Computed values

CsCl-type LaAg in Pm-3m, (110) surface plane
functional: r2SCAN
E_vac − E_F: 2.8 eV